{"formula": "NdCuO3", "sg": "R-3c", "xc": "r2SCAN+U", "remark": "4f moments left out", "largest atomic moment [μB]": 0.81, "magnetisation [T]": 0.00, "lead of parallel spins over the best other order [meV per magnetic atom]": -202}
{"formula": "Cu2TcF6", "sg": "P-31m", "xc": "r²SCAN", "largest atomic moment [μB]": 1.69, "magnetisation [T]": 0.00, "lead of parallel spins over the best other order [meV per magnetic atom]": -1}